First-principles data

We ran OFR2 on ordered Mg0.5Zn0.25Cd0.25Te (#6) (+1.2% biaxial strain parallel to (001)) and found that its mean atomic volume is 32.3 Å3/atom.
When AlGa4P4Sb (R3m) is calculated with PET-MAD-S 1.6 (machine-learned potential), the mean atomic volume is 21.8 Å3/atom.
When lanthanum manganese cobalt germanide (La2Mn3CoGe4) (#21) is calculated with PBEsol, the mean atomic volume is 17.2 Å3/atom.
We ran WC on rubidium magnesium gold selenide (RbMgAuSe2) (#67) and found that its mean atomic volume is 27.6 Å3/atom.
We ran vdW-DF-C09 on ordered GaAlTe1.5S1.5 (#8) and found that its mean atomic volume is 24.1 Å3/atom.
We ran HSE06 on intermetallic SrLaAg2Ga2 (#164) and found that its mean atomic volume is 25.5 Å3/atom.
When MgScNO (#123) is calculated with r2SCAN, the mean atomic volume is 10.6 Å3/atom.
When cadmium zirconium nitride (CdZr2N) (#160) is calculated with PBEsol, the mean atomic volume is 17.1 Å3/atom.
We ran r2SCAN on tantalum nickel silicide (TaNiSi) (#187) and found that its mean atomic volume is 13.4 Å3/atom.
We ran LDA on titanium aluminum silicide (TiAl2Si) (#139) and found that its mean atomic volume is 14.4 Å3/atom.
When yttrium platinum phosphide (YPt3P) (#99) is calculated with HSE06, the mean atomic volume is 17.2 Å3/atom.
We ran PET-OMat-S (machine-learned potential) on ordered Sr2Cd0.5Hg0.5As2 (#8) (-1% biaxial strain parallel to (001)) and found that its mean atomic volume is 29.3 Å3/atom.